Calculations on interstitial Ti in beta-Si3N4 in P63/m (in its lowest form at each charge) with HSE (remark: not checked against measurements) yield a relaxation volume (charge +1, Fermi level at the valence band top) of 2.8 Å³ and a relaxation volume (charge +1, Fermi level at the conduction band bottom) of 5.0 Å³.
Calculations on the point defect Cu_i in monoclinic ZrO2 (in the energetically most favorable arrangement on its migration route) with HSE (remark: a rival form or path lies close; not checked against measurements) yield a relaxation volume (charge +2, Fermi level at the valence band top) of 7.2 Å³ and a relaxation volume (charge +2, Fermi level at the conduction band bottom) of 6.0 Å³.